Computed values

Crystal, Symmetry, Case, Functional, Remark, Result
atomic fluorine on the aluminum-terminated (110) face of γ-TiAl, -, -, detailed balance with unit sticking on rev-vdW-DF2, this method missed its lab check on binding energies, log10(kd/s⁻¹) for desorption at 200 °C -42.0; log10(kd/s⁻¹) for desorption at 300 °C -32.2; log10(kd/s⁻¹) for desorption at 400 °C -25.2
SrHfO3 crystallized in a perovskite lattice, -, "stress-free Pnma crystal, a ≤ b ≤ c along the pseudocubic cell edges", PBEsol, -, a 4.065 angstrom; cell length b 4.074 angstrom; lattice parameter c 4.074 angstrom; V per formula unit 67.49 Å^3
Rh2Si, "Pnma, #62", "(101) slab, outer planes as cut: Rh/Si/Rh/Rh at depths of 0.0/0.2/0.6/1.4 Å, axes: 5.5 × 3.9 × 7.4 Å", optB88-vdW//rev-vdW-DF2, not checked against measurements, specific surface energy 2.27 J m⁻²
the aqueous cleavage of the Zr-O bond of ZrF3-OZr(OH)3 (a cluster model of ZrO2) by HF, -, "3 further explicit waters, etchant at 1 mol/L, a path on which the metal first binds the new group", ωB97M-V/SMD//B3LYP-D4, "this method missed its lab check; the change with temperature is unreliable; another path, with a much lower barrier, may be taken instead; the metal has fewer neighbors than in many solids, so may react far more easily than its film; the metal may hold too few waters; ωB97M-V's barriers on metals are below measured ones; forms with a further bridge, which can be much lower, were left out", ΔG‡ at 80 °C (maximum rise in G from the reactants or any prior minimum) 57.6 kJ mol⁻¹; log10 of the Eyring rate constant per bond (s⁻¹) at 80 °C and 1 M etchant 4.3
hydroxyl-terminated α-Al2O3(0001) at a bridging OH coverage of 15.3 nm⁻², -, "C atom (in C8H10O2Ru; bonded to 3 H and C; one of 2 alike) of the adsorbed product of the step Ru(dmbd)(CO)3 → Ru(dmbd)(CO)2* + CO (dmbd = 2,3-dimethylbutadiene), θ = 0.73 nm⁻²", PBEsol ΔSCF on r²SCAN+rVV10 geometries, "its lab check passed, but had no case like this; the product may have lower forms", "EB(C 1s) (adsorbate-free surface E_vac = 0, calibrated to one experimental line) 289.81 eV"
rock-salt MgO, -, "B_i, q = +3", HSE06, -, B self-force constant (same in all directions) 33.0 eV/Å²
sinoite (Si2ON2), -, Pd_Si, HSE06, less sure for a partly filled d or f shell; the host's gap may be too narrow, (−2/−3) charge transition level above the VBM 5.00 eV; (−2/−3) charge transition level below the CBM 1.59 eV; (−3/−4) charge transition level above the VBM 5.52 eV; (−3/−4) charge transition level below the CBM 1.07 eV
amorphous HfO2 between TaN(001) electrodes with 4.8 more O per nm², -, model's 6 O atoms bonded to two Ta and one Hf in the amorphous HfO2 in a stack, PBEsol on r²SCAN geometries, "atoms' shifts narrowly missed their lab check; one small model of the interface; the stack has a lower, rebuilt form; the shift's zero is unsure by a few tenths of an eV", "mean O 1s binding energy shift in the initial-state approximation, relative to the average binding energy in amorphous HfO2 at 3–5.5 Å from the metal 0.15 eV; lower end of the range of initial-state O 1s XPS shifts relative to the mean line 3 to 5.5 Å away from the metal in amorphous HfO2 -0.05 eV; highest O 1s binding energy shift in the initial-state approximation, relative to the average binding energy in amorphous HfO2 at 3–5.5 Å from the metal 0.28 eV"
a-InGaZnO4 at a low density of 5.24 g/cm³, -, "O atom (bonded to 2 Ga; 2.86 Å from the defect) at an O vacancy holding one H (charge +1; as H on metal; the missing O was bonded to 1 In, 1 Ga and 1 Zn; nearest metals Zn at 1.8 Å, In at 2.0 Å, Ga at 2.8 Å, Zn at 3.0 Å and Zn at 3.3 Å)", HSE06 on r²SCAN geometries, such values missed their lab check; a learned potential made the glass; the structure isn't a minimum in HSE06, C_Q(¹⁷O) 5.13 MHz
amorphous In-Ga-Zn-O (In:Ga:Zn = 1:3:2), -, "O atom (bonded to 1 In and 2 Ga; 3.88 Å from the defect) at an O vacancy (charge 0; the missing O was bonded to 3 Ga; nearest metals Ga at 1.4 Å, Ga at 1.7 Å, Ga at 2.1 Å, Ga at 3.5 Å and Ga at 3.5 Å)", HSE06 on r²SCAN geometries, such values missed their lab check; a learned potential made the glass, C_Q(¹⁷O) 3.45 MHz
the gas-phase dissociation GeMeI → GeI + CH3, -, -, ωB97M-V//ωB97X-D3(BJ), not checked against measurements, BDE at 0 K 2.63 eV
GaAs (F-43m) at 6.25% Se occupancy of the As site (1.4×10²¹ Se atoms per cm³), -, "regularly spaced neutral dopants, constrained to the pristine r2SCAN cell, no SO coupling", LAK on r²SCAN geometries, not checked against measurements, "electron–dopant coupling strength (RMS matrix element × cell volume, Δk = 1.11 Å⁻¹, 0.41 eV from the CB edge) 41 eV Å³"
SiF + SiH3 dissociation channel of the isolated Si(SiH3)F molecule, -, -, B2GP-PLYP-D3(BJ)//ωB97X-D3(BJ), not checked against measurements, BDE at 0 K 2.34 eV
T-phase (P42/nmc) HfO2 (101) film with 5 layers of metal ions and vacuum on both sides, -, "H2O adsorbed on both surfaces at 1 per 45 Å² each, indexed to lattice parameters 3.6, 3.6 and 5.2 Å", r²SCAN+rVV10, not checked against measurements, "interlayer spacing between cation layers 1 and 2 (numbered from the surface, averaged over both faces) 2.917 angstrom; interlayer spacing between cation layers 2 and 3 (numbered from the surface, averaged over both faces) 2.931 angstrom"
gas-phase ion-pair formation e⁻ + NHMe → CH2=NH⁺ + H⁻ + e⁻, -, parent molecule: methylaminyl radical, ωB97M-V//ωB97X-D3(BJ), not checked against measurements, reaction threshold energy from thermochemistry at 0 K 10.37 eV
gas-phase abstraction Ru(EtCp)2 + OH → Ru(cyclo[C(CHCH3)CHCHCHCH])(EtCp) + H2O, -, -, PW6B95-D3(BJ)//ωB97X-D3(BJ), the same calculation in ωB97M-V missed its lab check on transition metals' reaction enthalpies, ΔrH(298 K) -117.7 kJ mol⁻¹
(001)-oriented freestanding β-Ga2O3 (C2/m) film 6 cation layers thick, -, "hkl for a 12.2 × 3.0 × 5.8 Å cell, 2×1 in-plane cell, +1 NH3 per face per 37 Å²", r²SCAN+rVV10, not checked against measurements, average bond length d_avg between surface NH and its 3 coordinating cations 2.00 angstrom; Bader group charge averaged over surface NH species with 3-fold cation coordination -1.02 e; average metal–oxygen bond distance for surface O bonded to 2 cations 1.89 angstrom; mean QTAIM charge of surface O with 2 nearest-neighbour cations -1.25 e; average metal–oxygen bond distance for surface O bonded to 3 cations 1.86 angstrom; mean QTAIM charge of surface O with 3 nearest-neighbour cations -1.30 e
aqueous oxidation of the Ge-Ge bond of GeH(SiH3)2-GeH3 (a cluster model of SiGe) by peracetic acid, -, "oxidation in a single elementary step, 1 molar etchant, 3 more waters included explicitly", PBE0-D3(BJ)/SMD//B3LYP-D4, "this method missed its lab check; the change with temperature is unreliable; B3LYP-D4 and ωB97M-V disagree, so the saddle may be misplaced; ωB97M-V's barriers for Ge and SiGe are far above those from measured etch rates", log10 of the Eyring rate constant per bond (s⁻¹) at 80 °C and 1 M etchant -8.5
4H-SiC, -, "V_Si–Ti_Si pair, 4H polytype, charge -3, spin 1/2, on the hexagonal site of Si and the quasi-cubic site of Si, about C1 symmetry, nucleus: Ti with 4 C at 1.85 to 2.19 Å, part of the defect, 4.32 Å from the atom with the most spin", PBEsol on HSE06 geometries, not checked against measurements, nuclear quadrupole coupling constant CQ of ⁴⁷Ti -50.7 MHz
CH3C(O)2CHC(CH3)O(ad) → acac(ad) + O(ad) on iridium (111), -, acac: acetylacetonate, harmonic transition-state theory on rev-vdW-DF2, this method missed its lab check on barriers, "log10 of the forward rate coefficient in s⁻¹ at 200 °C 4.8; log10 of the forward rate coefficient in s⁻¹ at 300 °C 6.2; log10 of the forward rate coefficient in s⁻¹ at 400 °C 7.1; log10 kb (s⁻¹ per site, unit coverages) at 300 °C 4.1"
c-Si, -, "Pt_Si–C_Si pair, charge -1, spin 1/2, about Cs symmetry, nucleus: Si with 4 Si at 2.35 to 2.37 Å, 3.8 Å from the atom with the most spin, mean of 2 alike", DD-PBE0 on HSE06 geometries, the isotropic part lacks core polarization, Si-29 contact hyperfine constant -36.2 MHz; silicon-29 dipolar hyperfine coupling constant (A∥ − A_iso)/2 -3.40 MHz
bare ruthenium(0001), -, "reaction [C5H7O2]* + RuCpEt(CO)2 → [C5H7O2]Ru(C5H5)Et(CO)* + CO (RuCpEt(CO)2 = dicarbonyl(cyclopentadienyl)(ethyl)ruthenium) at a full inhibitor layer of acetylacetone (enol) (bound by Hacac → C5H7O2* + ½ H2; 2.5 per nm²), less one molecule per cell,, A = 1.57 nm² per cell", optB88-vdW//r²SCAN+rVV10, not checked against measurements, "overall reaction energy, separated reactants to separated products 0.70 eV"
RuCl(ads) on RuAl(100) with Al termination, -, -, rev-vdW-DF2, -, net Bader charge of the adsorbate -2.24 e; adsorption-induced work function change at a coverage of one adsorbate per 1.07 nm² 1.48 eV; ω_max of the adsorbate (harmonic) 377 cm^-1
paratellurite (TeO2), -, Sb_Te, DD-RSH-CAM, this method missed its lab check, "maximum stable charge state, q_max 1 e; lowest stable defect charge state -1 e"
one Ti atom on free-standing monolayer 1H-MoS2 with O in place of both S atoms of one column, -, where it lands, r²SCAN+rVV10, -, Ti Bader charge 1.44 e; Hirshfeld spin moment of Ti 1.14 μB; spin moment of the whole cell (N↑ − N↓) 2 μB; nearest-neighbour Ti–O distance 1.80 angstrom; nearest-neighbour Ti–S distance 2.41 angstrom; nearest-neighbour Ti–Mo distance 2.57 angstrom
"hydroxylated (101) surface of α-cristobalite SiO2, 4.9 OH nm⁻², all single silanols", -, "reaction O-Hf(NEtMe)3* + H2Se → O-Hf(NEtMe)2(SeH)* + HNEtMe (co-reactant's ligand exchange; following O-H* + Hf(NEtMe)4 → O-Hf(NEtMe)3* + HNEtMe; the grafted Hf is bonded to one O and one OH of the surface), A = 1.63 nm² per surface cell", rev-vdW-DF2//r²SCAN+rVV10, not checked against measurements, "pre-reaction adsorption energy, negative when bound -0.42 eV; reaction energy at the most stable site found, from separated reactants to separated products -0.53 eV"
bare tungsten(110), -, "tetrakis(dimethylamido)hafnium adsorbed on a full inhibitor layer of 1,3-diisopropylimidazol-2-ylidene (bound by IiPr → C9H15N2* + ½ H2; 1.3 per nm²), less one molecule per cell,, 10 Pa gas pressure, 1.48 nm² cell", transition-state theory on rev-vdW-DF2//r²SCAN+rVV10, not checked against measurements; its electronic state is in doubt; with estimated vibrations, "log10 of the fractional coverage of physisorbed or chemisorbed intact molecules in equilibrium with the gas at 250 °C, not counting reactions 0.0"
aqueous-phase reaction between CH3C(O)OOH and GeF2(GeH3)2 forming CH3COOH and GeF2(GeH3)(OGeH3), -, "non-ionized species at 1 mol·L⁻¹ in pure water, solvent not modeled explicitly", LC-ωPBE-D3(BJ)/SMD//B3LYP-D4, checked against only a few measurements, reaction free energy at 25 °C -379.4 kJ mol⁻¹
anosovite-type Ta3N5, -, "Ni_Ta, site 8f (6 × N, mean bond length 2.09 Å)", DD-RSH-CAM, a further charge may be stable; this method missed its lab check, "maximum stable charge state, q_max 0.00 e; lowest stable defect charge state -3 e"
reaction GeFCl2(g) + e⁻ → GeFCl⁺(g) + Cl(g) + 2e⁻, -, -, PBE0-D3(BJ)//ωB97X-D3(BJ), not checked against measurements, reaction threshold energy from thermochemistry at 0 K 12.53 eV
O vacancy near the amorphous SiO2/amorphous InGaZnO4 interface, -, "d = 1.6 Å from interface 1 into a-SiO2, first shell 2 Si / 1 Zn", TASK, one site in one model; shallow levels aren't counted, equilibrium trap charge state with EF at Ev of a-InGaZnO4 2 e; defect charge state with the Fermi level at the conduction band edge of amorphous InGaZnO4 0.00 e
gaseous ZnH(NHtBu)⁺, -, "doublet, cation of: (tert-butylamido)hydridozinc", ωB97X-D3(BJ), -, Hirshfeld charge on Zn 0.60 e; q_Hirshfeld(terminal H on central Zn) -0.09 e; Hirshfeld charge on the tert-butylamido ligand 0.49 e; unpaired spin population on zinc from Hirshfeld analysis 0.05; Hirshfeld spin density on the terminal H of the central Zn atom -0.01; Hirshfeld spin population on the tert-butylamido ligand 0.96